Calculated properties

formula; system; theory; remark; peak position of the electron-impact ionization cross section [eV]
gaseous Hhfac; name: hexafluoroacetylacetone (enol); binary-encounter-Bethe (BEB) theory on G0W0 levels//ωB97X-D3(BJ); not checked against measurements; 108
gaseous InMe2(CF3); name: dimethyl(trifluoromethyl)indium; binary-encounter-Bethe (BEB) theory on G0W0 levels//ωB97X-D3(BJ); not checked against measurements; 91
gaseous Mg(OMe); name: methoxomagnesium; binary-encounter-Bethe (BEB) theory on G0W0 levels//ωB97X-D3(BJ); not checked against measurements; 64
gaseous Bi(OH); name: hydroxobismuth; binary-encounter-Bethe (BEB) theory on G0W0 levels//ωB97X-D3(BJ); not checked against measurements; 61
gaseous SiMe3(NCO); name: (isocyanato)trimethylsilane; binary-encounter-Bethe (BEB) theory on G0W0 levels//ωB97X-D3(BJ); not checked against measurements; 76
gaseous SiCl3(OCH2CF3); name: trichloro(2,2,2-trifluoroethoxy)silane; binary-encounter-Bethe (BEB) theory on G0W0 levels//ωB97X-D3(BJ); not checked against measurements; 86
gaseous GaMe2(OH); name: hydroxodimethylgallium; binary-encounter-Bethe (BEB) theory on G0W0 levels//ωB97X-D3(BJ); not checked against measurements; 80
gaseous Bi(NH2)2; name: diamidobismuth; binary-encounter-Bethe (BEB) theory on G0W0 levels//ωB97X-D3(BJ); not checked against measurements; 64
gaseous B(OH2); name: aquaboron; binary-encounter-Bethe (BEB) theory on G0W0 levels//ωB97X-D3(BJ); not checked against measurements; 63
gaseous SiF(NH2)2; name: diamidofluorosilicon; binary-encounter-Bethe (BEB) theory on G0W0 levels//ωB97X-D3(BJ); not checked against measurements; 81
gaseous TeHI; name: hydridoiodotellurium; binary-encounter-Bethe (BEB) theory on G0W0 levels//ωB97X-D3(BJ); not checked against measurements; 50
gaseous As(O)H; name: hydridooxoarsenic; binary-encounter-Bethe (BEB) theory on G0W0 levels//ωB97X-D3(BJ); not checked against measurements; 74